Relaxed structures from a DFT study of Zn on Ga's site at the P core of the Lomer edge dislocation in GaP (F-43m)

They can include metastable forms and reference structures, such as a clean host or a free molecule. Learned potentials proposed many of the starting structures, and made any amorphous part.

The defect in the dipole's cell (Ga279P280Zn, charge -1), relaxed in r2SCAN:
560
Lattice="19.1433 -19.3605 -1.9294 19.1434 19.3605 1.9258 0 0 15.4207" pbc="T T T"
Ga 19.166 -17.3 -0.005
P 17.369 -15.859 0.001
P 21.185 -15.918 -0.002
Ga 19.658 -11.771 -0.002
Ga 23.495 -11.805 -0.002
Ga 15.908 -11.674 -0.002
Ga 12.146 -11.51 -0.002
P 25.493 -10.458 -0.002
P 21.595 -10.387 -0.002
P 10.208 -10.254 -0.001
P 14.077 -10.261 -0.001
P 17.82 -10.337 -0.001
Ga 8.294 -6.414 -0.001
Ga 12.119 -6.414 -0.001
Ga 15.873 -6.31 -0.001
Ga 19.596 -6.221 -0.002
Ga 23.459 -6.205 -0.002
Ga 27.395 -6.118 -0.003
Ga 31.323 -6.123 -0.003
P 10.207 -5.16 -0.001
P 6.458 -5.023 -0.001
P 13.956 -5.024 -0.001
P 17.659 -4.84 -0.002
P 21.473 -4.827 -0.002
P 25.363 -4.769 -0.003
P 33.341 -4.77 -0.003
P 29.359 -4.653 -0.003
Ga 8.996 -1.189 -0.002
Ga 11.418 -1.19 0
Ga 5.323 -0.79 0
Ga 15.09 -0.79 -0.002
Ga 1.467 -0.711 0
Ga 18.948 -0.714 -0.002
Ga 22.838 -0.667 -0.002
Ga 26.808 -0.565 -0.003
Zn 31.922 -0.604 -0.002
Ga 35.848 -0.647 -0.003
P 18.78 -18.647 1.923
Ga 21.395 -14.553 1.925
Ga 17.584 -14.507 1.925
P 23.406 -13.202 1.925
P 19.544 -13.136 1.927
P 15.833 -12.997 1.926
Ga 10.207 -8.964 1.926
Ga 14.069 -8.969 1.926
Ga 17.824 -8.998 1.926
Ga 21.602 -8.997 1.925
Ga 25.489 -9.024 1.925
P 8.272 -7.704 1.927
P 12.142 -7.704 1.926
P 15.948 -7.625 1.926
P 19.691 -7.591 1.926
P 23.534 -7.612 1.925
P 27.42 -7.564 1.924
Ga 10.206 -3.881 1.927
Ga 6.574 -3.714 1.926
Ga 13.838 -3.715 1.927
Ga 17.467 -3.483 1.926
Ga 21.292 -3.451 1.925
Ga 25.242 -3.365 1.923
Ga 33.442 -3.368 1.932
Ga 29.409 -3.22 1.937
P 8.45 -2.428 1.926
P 11.963 -2.429 1.928
P 4.915 -2.129 1.927
P 15.497 -2.128 1.926
P 19.287 -2.065 1.926
P 23.15 -2.033 1.925
P 35.541 -2.033 1.919
P 27.171 -1.929 1.923
P 31.537 -1.936 1.922
Ga 7.858 1.832 1.927
Ga 12.555 1.831 1.927
Ga 3.884 2.013 1.927
Ga 16.53 2.012 1.926
Ga 20.391 2.059 1.925
Ga 24.178 2.119 1.923
Ga 34.537 2.115 1.896
Ga 27.699 2.583 1.923
Ga 30.994 2.555 1.885
P 10.207 2.983 1.927
P 5.99 3.33 1.927
P 14.425 3.329 1.927
P 18.374 3.44 1.926
P 22.193 3.493 1.926
P 25.754 3.778 1.928
P 32.939 3.761 1.923
P 29.356 4.122 1.928
Ga 8.27 7.415 1.927
Ga 12.147 7.415 1.927
Ga 16.064 7.554 1.926
Ga 19.901 7.589 1.926
Ga 23.649 7.692 1.925
Ga 27.412 7.853 1.925
P 10.208 8.88 1.927
P 14.066 8.901 1.926
P 17.964 8.97 1.926
P 21.736 9.025 1.926
P 25.48 9.101 1.925
Ga 19.958 13.142 1.926
Ga 23.683 13.052 1.925
Ga 16.097 13.157 1.926
P 18.083 14.534 1.926
P 21.897 14.52 1.926
Ga 35.852 -0.67 3.843
Ga 26.795 -0.577 3.845
Ga 31.899 -0.604 3.835
P 34.033 0.787 3.839
P 28.234 1.298 3.849
P 30.475 1.292 3.843
Ga 33.039 5.083 3.844
Ga 19.161 -17.304 3.851
P 17.359 -15.869 3.852
P 21.18 -15.921 3.852
Ga 19.657 -11.771 3.854
Ga 23.494 -11.806 3.853
Ga 15.907 -11.674 3.853
Ga 12.147 -11.508 3.854
P 25.493 -10.458 3.852
P 21.594 -10.387 3.853
P 10.208 -10.254 3.855
P 14.078 -10.26 3.854
P 17.819 -10.337 3.854
Ga 8.294 -6.413 3.854
Ga 12.119 -6.414 3.854
Ga 15.873 -6.31 3.854
Ga 19.595 -6.221 3.853
Ga 23.457 -6.206 3.852
Ga 27.386 -6.129 3.855
Ga 31.323 -6.131 3.856
P 10.207 -5.16 3.854
P 6.458 -5.023 3.854
P 13.956 -5.023 3.854
P 17.659 -4.84 3.853
P 21.471 -4.827 3.853
P 25.361 -4.77 3.851
P 33.347 -4.783 3.855
P 29.35 -4.67 3.855
Ga 8.995 -1.189 3.853
Ga 11.417 -1.189 3.855
Ga 5.319 -0.79 3.854
Ga 15.091 -0.791 3.853
Ga 1.459 -0.713 3.853
Ga 18.949 -0.714 3.853
Ga 22.837 -0.669 3.851
P 7.424 0.514 3.854
P 12.989 0.514 3.854
P 3.515 0.666 3.854
P 16.896 0.665 3.853
P 20.772 0.713 3.853
P 24.661 0.786 3.852
Ga 10.207 4.45 3.854
Ga 6.151 4.714 3.854
Ga 14.264 4.713 3.854
Ga 18.162 4.807 3.854
Ga 21.976 4.852 3.853
Ga 25.658 5.096 3.854
Ga 29.352 5.366 3.851
P 8.248 5.968 3.854
P 12.167 5.967 3.854
P 16.152 6.156 3.854
P 20.015 6.22 3.853
P 23.72 6.369 3.854
P 27.418 6.574 3.854
P 31.285 6.572 3.853
Ga 10.21 10.327 3.855
Ga 14.072 10.335 3.854
Ga 17.957 10.362 3.853
Ga 21.732 10.366 3.853
Ga 25.489 10.394 3.853
P 16.026 11.746 3.853
P 23.609 11.736 3.853
P 12.141 11.793 3.854
P 19.865 11.77 3.853
Ga 18.255 15.915 3.852
Ga 22.086 15.879 3.853
P 20.267 17.296 3.852
P 18.78 -18.648 5.781
Ga 21.393 -14.555 5.78
Ga 17.579 -14.513 5.781
P 23.404 -13.203 5.78
P 19.54 -13.14 5.781
P 15.834 -12.996 5.781
Ga 10.207 -8.963 5.782
Ga 14.069 -8.967 5.781
Ga 17.824 -8.998 5.781
Ga 21.601 -8.997 5.78
Ga 25.486 -9.028 5.781
P 8.272 -7.703 5.782
P 12.142 -7.703 5.782
P 15.948 -7.624 5.782
P 19.69 -7.591 5.781
P 23.533 -7.612 5.78
P 27.417 -7.57 5.781
Ga 10.206 -3.881 5.782
Ga 6.574 -3.714 5.782
Ga 13.838 -3.715 5.782
Ga 17.467 -3.483 5.781
Ga 21.29 -3.452 5.78
Ga 25.232 -3.372 5.779
Ga 33.47 -3.378 5.778
Ga 29.362 -3.233 5.779
P 8.45 -2.428 5.781
P 11.962 -2.428 5.783
P 4.915 -2.128 5.782
P 15.497 -2.128 5.781
P 19.286 -2.065 5.781
P 23.148 -2.033 5.78
P 35.549 -2.033 5.777
P 27.159 -1.929 5.778
P 31.546 -1.931 5.785
Ga 7.855 1.831 5.782
Ga 12.555 1.831 5.782
Ga 3.88 2.012 5.782
Ga 16.531 2.012 5.781
Ga 20.392 2.058 5.78
Ga 24.179 2.117 5.779
Ga 34.519 2.109 5.768
Ga 27.704 2.573 5.777
Ga 31.001 2.567 5.77
P 10.206 2.982 5.782
P 5.987 3.329 5.782
P 14.426 3.328 5.781
P 18.375 3.439 5.781
P 22.195 3.492 5.781
P 25.76 3.772 5.78
P 32.942 3.769 5.778
P 29.353 4.12 5.779
Ga 8.269 7.414 5.782
Ga 12.147 7.413 5.782
Ga 16.065 7.553 5.782
Ga 19.902 7.588 5.781
Ga 23.649 7.692 5.782
Ga 27.412 7.854 5.781
P 10.207 8.878 5.781
P 14.066 8.9 5.781
P 17.965 8.97 5.781
P 21.736 9.025 5.781
P 25.48 9.101 5.781
Ga 16.105 13.148 5.784
Ga 19.96 13.141 5.781
Ga 23.684 13.053 5.78
P 18.084 14.533 5.78
P 21.897 14.52 5.781
Ga 19.161 -17.304 7.711
P 17.359 -15.869 7.71
P 21.18 -15.92 7.708
Ga 19.657 -11.772 7.707
Ga 23.492 -11.807 7.708
Ga 15.906 -11.674 7.71
Ga 12.147 -11.508 7.709
P 25.491 -10.461 7.708
P 21.594 -10.387 7.707
P 10.208 -10.254 7.709
P 14.078 -10.26 7.709
P 17.819 -10.338 7.709
Ga 8.294 -6.413 7.71
Ga 12.119 -6.414 7.709
Ga 15.872 -6.31 7.709
Ga 19.595 -6.221 7.708
Ga 23.455 -6.208 7.708
Ga 27.383 -6.131 7.708
Ga 31.323 -6.133 7.707
P 10.207 -5.16 7.709
P 6.458 -5.023 7.709
P 13.955 -5.023 7.71
P 17.658 -4.84 7.709
P 21.471 -4.827 7.708
P 25.359 -4.771 7.708
P 33.345 -4.777 7.707
P 29.351 -4.665 7.708
Ga 8.995 -1.189 7.709
Ga 11.417 -1.189 7.71
Ga 5.319 -0.79 7.71
Ga 15.091 -0.79 7.709
Ga 1.46 -0.714 7.71
Ga 18.949 -0.715 7.709
Ga 22.837 -0.67 7.708
Ga 35.859 -0.673 7.707
Ga 26.791 -0.579 7.708
Ga 31.914 -0.582 7.707
P 7.423 0.514 7.709
P 12.989 0.514 7.709
P 3.515 0.666 7.71
P 16.896 0.665 7.708
P 20.773 0.712 7.708
P 24.661 0.785 7.708
P 34.039 0.786 7.707
P 28.232 1.296 7.708
P 30.473 1.295 7.708
Ga 10.207 4.449 7.709
Ga 6.149 4.713 7.709
Ga 14.264 4.712 7.709
Ga 18.163 4.806 7.709
Ga 21.977 4.851 7.708
Ga 25.661 5.092 7.708
Ga 33.041 5.087 7.707
Ga 29.353 5.363 7.708
P 8.246 5.967 7.709
P 12.167 5.966 7.709
P 16.153 6.155 7.709
P 20.017 6.219 7.708
P 23.723 6.366 7.708
P 27.42 6.572 7.708
P 31.285 6.572 7.707
Ga 10.208 10.322 7.71
Ga 14.074 10.331 7.71
Ga 17.959 10.359 7.71
Ga 21.732 10.366 7.708
Ga 25.488 10.395 7.708
P 16.028 11.741 7.711
P 23.609 11.737 7.708
P 12.141 11.788 7.711
P 19.865 11.77 7.708
Ga 18.263 15.909 7.707
Ga 22.087 15.879 7.708
P 20.268 17.296 7.708
P 18.78 -18.647 9.639
Ga 21.395 -14.553 9.636
Ga 17.584 -14.507 9.636
P 23.406 -13.202 9.635
P 19.544 -13.136 9.634
P 15.833 -12.997 9.637
Ga 10.207 -8.964 9.637
Ga 14.068 -8.969 9.637
Ga 17.824 -8.998 9.636
Ga 21.601 -8.997 9.635
Ga 25.486 -9.028 9.634
P 8.272 -7.704 9.637
P 12.142 -7.704 9.637
P 15.947 -7.625 9.637
P 19.691 -7.591 9.636
P 23.533 -7.612 9.636
P 27.417 -7.57 9.634
Ga 10.206 -3.881 9.637
Ga 6.574 -3.715 9.637
Ga 13.837 -3.715 9.637
Ga 17.467 -3.483 9.636
Ga 21.29 -3.452 9.636
Ga 25.232 -3.372 9.637
Ga 33.47 -3.378 9.637
Ga 29.362 -3.233 9.636
P 8.45 -2.428 9.636
P 11.962 -2.428 9.638
P 4.915 -2.128 9.638
P 15.497 -2.128 9.636
P 19.286 -2.065 9.636
P 23.148 -2.033 9.636
P 35.549 -2.033 9.637
P 27.159 -1.929 9.637
P 31.546 -1.931 9.63
Ga 7.855 1.831 9.637
Ga 12.555 1.831 9.637
Ga 3.88 2.012 9.638
Ga 16.531 2.012 9.636
Ga 20.392 2.058 9.636
Ga 24.179 2.117 9.638
Ga 34.519 2.109 9.646
Ga 27.704 2.573 9.639
Ga 31.001 2.567 9.645
P 10.206 2.982 9.637
P 5.987 3.329 9.637
P 14.426 3.328 9.637
P 18.376 3.439 9.636
P 22.195 3.492 9.636
P 25.76 3.772 9.636
P 32.942 3.769 9.637
P 29.353 4.12 9.636
Ga 8.268 7.412 9.637
Ga 12.146 7.412 9.637
Ga 16.066 7.551 9.637
Ga 19.903 7.587 9.636
Ga 23.649 7.692 9.635
Ga 27.412 7.854 9.635
P 10.207 8.876 9.637
P 14.067 8.897 9.637
P 17.966 8.967 9.636
P 21.737 9.025 9.635
P 25.481 9.101 9.635
Ga 16.105 13.148 9.637
Ga 19.96 13.14 9.636
Ga 23.683 13.053 9.636
P 18.085 14.533 9.636
P 21.897 14.521 9.636
Ga 19.166 -17.3 11.567
P 17.369 -15.859 11.561
P 21.185 -15.918 11.563
Ga 19.658 -11.771 11.563
Ga 23.494 -11.805 11.563
Ga 15.908 -11.674 11.565
Ga 12.146 -11.51 11.566
P 25.493 -10.458 11.564
P 21.595 -10.387 11.563
P 10.208 -10.254 11.564
P 14.077 -10.261 11.564
P 17.82 -10.337 11.564
Ga 8.294 -6.414 11.565
Ga 12.119 -6.414 11.565
Ga 15.872 -6.31 11.564
Ga 19.595 -6.221 11.564
Ga 23.456 -6.206 11.564
Ga 27.386 -6.13 11.56
Ga 31.323 -6.131 11.559
P 10.207 -5.16 11.565
P 6.458 -5.023 11.565
P 13.955 -5.024 11.565
P 17.659 -4.84 11.564
P 21.471 -4.827 11.564
P 25.361 -4.77 11.565
P 33.347 -4.783 11.56
P 29.35 -4.67 11.56
Ga 8.995 -1.189 11.563
Ga 11.417 -1.189 11.566
Ga 5.319 -0.79 11.566
Ga 15.091 -0.79 11.564
Ga 1.459 -0.713 11.568
Ga 18.949 -0.714 11.564
Ga 22.837 -0.669 11.565
Ga 35.852 -0.67 11.571
Ga 26.795 -0.577 11.571
Ga 31.899 -0.604 11.58
P 7.423 0.514 11.565
P 12.989 0.514 11.565
P 3.515 0.666 11.566
P 16.896 0.665 11.564
P 20.772 0.713 11.564
P 24.661 0.786 11.565
P 34.033 0.787 11.575
P 28.234 1.298 11.566
P 30.475 1.292 11.573
Ga 10.207 4.449 11.565
Ga 6.15 4.713 11.565
Ga 14.264 4.712 11.565
Ga 18.163 4.806 11.564
Ga 21.976 4.852 11.564
Ga 25.658 5.096 11.562
Ga 33.039 5.083 11.571
Ga 29.352 5.366 11.564
P 8.247 5.967 11.565
P 12.167 5.966 11.565
P 16.153 6.156 11.565
P 20.016 6.22 11.564
P 23.72 6.369 11.562
P 27.419 6.573 11.562
P 31.285 6.572 11.562
Ga 10.208 10.322 11.564
Ga 14.074 10.331 11.563
Ga 17.959 10.359 11.563
Ga 21.732 10.365 11.563
Ga 25.489 10.393 11.563
P 16.029 11.741 11.563
P 23.61 11.736 11.563
P 12.141 11.788 11.563
P 19.866 11.77 11.564
Ga 18.263 15.909 11.566
Ga 22.087 15.879 11.564
P 20.268 17.296 11.565
P 18.792 -18.647 13.491
Ga 21.397 -14.552 13.491
Ga 17.586 -14.506 13.491
P 23.407 -13.201 13.491
P 19.546 -13.136 13.491
P 15.834 -12.997 13.492
Ga 10.207 -8.965 13.492
Ga 14.069 -8.969 13.492
Ga 17.825 -8.998 13.492
Ga 21.602 -8.997 13.491
Ga 25.489 -9.024 13.491
P 8.272 -7.704 13.492
P 12.142 -7.704 13.492
P 15.948 -7.625 13.492
P 19.691 -7.591 13.491
P 23.534 -7.612 13.491
P 27.42 -7.564 13.492
Ga 10.206 -3.881 13.492
Ga 6.574 -3.714 13.492
Ga 13.838 -3.716 13.492
Ga 17.467 -3.483 13.491
Ga 21.292 -3.451 13.491
Ga 25.242 -3.365 13.492
Ga 33.442 -3.368 13.482
Ga 29.41 -3.22 13.478
P 8.45 -2.428 13.491
P 11.963 -2.429 13.493
P 4.915 -2.129 13.493
P 15.497 -2.128 13.492
P 19.287 -2.065 13.492
P 23.15 -2.033 13.492
P 35.541 -2.033 13.495
P 27.171 -1.93 13.493
P 31.538 -1.935 13.494
Ga 7.857 1.832 13.492
Ga 12.555 1.831 13.492
Ga 3.884 2.013 13.493
Ga 16.53 2.012 13.492
Ga 20.391 2.059 13.492
Ga 24.178 2.119 13.494
Ga 34.537 2.115 13.518
Ga 27.699 2.583 13.493
Ga 30.994 2.555 13.53
P 10.207 2.983 13.492
P 5.99 3.33 13.492
P 14.425 3.328 13.492
P 18.374 3.44 13.492
P 22.193 3.493 13.492
P 25.754 3.778 13.488
P 32.939 3.761 13.492
P 29.356 4.122 13.487
Ga 8.269 7.414 13.492
Ga 12.147 7.413 13.492
Ga 16.065 7.553 13.492
Ga 19.902 7.588 13.492
Ga 23.649 7.692 13.491
Ga 27.412 7.853 13.491
P 10.208 8.878 13.493
P 14.066 8.9 13.492
P 17.965 8.97 13.492
P 21.737 9.025 13.491
P 25.48 9.101 13.49
Ga 16.105 13.148 13.489
Ga 19.96 13.141 13.492
Ga 23.684 13.052 13.491
P 18.084 14.533 13.493
P 21.897 14.52 13.491
P 7.426 0.515 15.42
P 12.989 0.514 15.42
P 3.521 0.667 15.421
P 16.895 0.665 15.419
P 20.771 0.713 15.419
P 24.66 0.786 15.419
P 34.04 0.799 15.417
P 30.46 1.249 15.418
P 28.229 1.317 15.418
Ga 10.208 4.45 15.42
Ga 6.152 4.714 15.42
Ga 14.264 4.713 15.42
Ga 18.162 4.807 15.419
Ga 21.976 4.853 15.419
Ga 25.659 5.095 15.418
Ga 33.041 5.082 15.418
Ga 29.35 5.361 15.418
P 8.248 5.968 15.42
P 12.168 5.967 15.42
P 16.152 6.157 15.42
P 20.015 6.221 15.419
P 23.72 6.368 15.418
P 27.419 6.573 15.418
P 31.284 6.569 15.418
Ga 10.21 10.327 15.419
Ga 14.072 10.335 15.419
Ga 17.957 10.362 15.42
Ga 21.732 10.366 15.419
Ga 25.489 10.393 15.418
P 16.026 11.746 15.42
P 23.609 11.736 15.418
P 12.141 11.793 15.42
P 19.865 11.77 15.419
Ga 18.256 15.915 15.421
Ga 22.086 15.879 15.419
P 20.267 17.295 15.42
